* a-SiO₂ (4.1 OH/nm²), band of the torsion of OH bonded to Si (mixed with the rock of CH2 bonded to C and N; the higher in wavenumber of 2 such; one mode per cell) at the reacting site after the step O-H* + SiMe3(NC4H8) → O-SiMe2(NC4H8)* + CH4, supercell cross-section 1.5 nm²: rev-vdW-DF2 (remark: such values missed their lab check in r2SCAN+rVV10; one small patch, and a learned potential made the glass; the product may have lower forms) harmonic vibrational wavenumber ν̃ 1096 cm⁻¹
* 3C-gallium(III) phosphide, nitrogen-vacancy pair (NP–VGa), charge -1, spin 1, about C3v symmetry, nucleus: P with 3 Ga at 2.34 to 2.36 Å, with the most spin, mean of 3 alike: PBEsol on HSE06 geometries (remark: the isotropic part lacks core polarization; in a test radical the isotropic part was over 25% off the all-electron value) ³¹P Fermi contact hyperfine constant 202 MHz, dipolar ³¹P hyperfine coupling T (A∥ = A_iso + 2T) 59.8 MHz